{"formula": "rhombohedral Ru2Sb3", "sg": "R-3c", "case": "keeping the Fe2Sb3 lattice", "xc": "r²SCAN", "density of states within about 0.2 eV of the Fermi level [states/eV per atom]": 0.591}
{"formula": "trigonal SnMoS2Se2", "sg": "P-3m1", "xc": "HSE", "density of states within about 0.2 eV of the Fermi level [states/eV per atom]": 0.119}
{"formula": "cubic V4N", "sg": "Pm-3m", "xc": "WC", "density of states within about 0.2 eV of the Fermi level [states/eV per atom]": 1.241}
{"formula": "HgCoS2", "sg": "P63/mmc", "xc": "GGA-PBEsol", "density of states within about 0.2 eV of the Fermi level [states/eV per atom]": 0.499}
{"formula": "rhombohedral TiV3C3", "sg": "R3m", "case": "+3% biaxial strain parallel to (0001)", "xc": "r²SCAN+rVV10", "density of states within about 0.2 eV of the Fermi level [states/eV per atom]": 0.661}
{"formula": "cubic TiIr2Al", "sg": "Fm-3m", "xc": "GAM", "density of states within about 0.2 eV of the Fermi level [states/eV per atom]": 1.111, "mean Fermi velocity [10⁵ m/s]": 2.305}
{"formula": "monoclinic ordered Hf0.5Zr1.5NiGeSi", "sg": "Cm", "case": "-1.5% biaxial strain parallel to (010)", "xc": "LDA", "remark": "doubtful: the average over energy may be far from the value at the Fermi level itself, and can even change the other way", "density of states within about 0.2 eV of the Fermi level [states/eV per atom]": 0.552}
{"formula": "1T'-TaTe2", "sg": "C2/m", "xc": "MS-PBEl", "density of states within about 0.2 eV of the Fermi level [states/eV per atom]": 0.371}
{"formula": "rhombohedral ordered In0.75Ga0.25P", "sg": "R-3m", "case": "at 6 GPa", "xc": "GGA-PBEsol", "remark": "doubtful", "density of states within about 0.2 eV of the Fermi level [states/eV per atom]": 0.442}
{"formula": "monoclinic Ru2Nb2C3", "sg": "C2/m", "xc": "LDA", "density of states within about 0.2 eV of the Fermi level [states/eV per atom]": 0.378}
{"formula": "orthorhombic Mn2Ni3Au3", "sg": "Pmmm", "xc": "SOGGA11", "density of states within about 0.2 eV of the Fermi level [states/eV per atom]": 0.371, "largest spin moment on one atom [μB]": 3.755}
{"formula": "tetragonal V8Mo", "sg": "I4/mmm", "xc": "r²SCAN", "density of states within about 0.2 eV of the Fermi level [states/eV per atom]": 1.458}
{"formula": "orthorhombic ordered LaCuAl0.5Ga2.5", "sg": "Amm2", "xc": "HISS+SOC", "density of states within about 0.2 eV of the Fermi level [states/eV per atom]": 0.284}
{"formula": "tetragonal LaAu2Zn2", "sg": "I4/mmm", "xc": "PBEsol+D3(BJ)", "density of states within about 0.2 eV of the Fermi level [states/eV per atom]": 0.590}
{"formula": "MnCoBi3", "sg": "Cmmm", "xc": "AM05", "density of states within about 0.2 eV of the Fermi level [states/eV per atom]": 0.598, "spin polarisation near the Fermi level [%]": -4.45, "largest spin moment on one atom [μB]": 3.689}
{"formula": "Pt2ZnGe2", "sg": "P-3m1", "xc": "r²SCAN+D3(BJ)", "density of states within about 0.2 eV of the Fermi level [states/eV per atom]": 0.387}